According to PBEsol on HSE06 geometries, the complex formed by a Mg atom occupying a Si lattice site and a N vacancy defect in β-Si<sub>3</sub>N<sub>4</sub> (S = 1/2 center of charge 0 and roughly Cs symmetry, on the N site coordinated by 3 Si at 1.73 Å on average) (remark: this charge is never the stable one) has a net spin on all the Mg atoms of 0.11 electrons, a net spin on all the N atoms of 0.38 electrons and a net spin on all the Si atoms of 0.51 electrons.
At the PBEsol on HSE06 geometries level, N on O's site in MgO [Fm-3m] (charge +1, spin 1, about D3d symmetry) shows a net spin on all the Mg atoms of 0.06 electrons, a net spin on all the N atoms of 1.28 electrons and a net spin on all the O atoms of 0.65 electrons.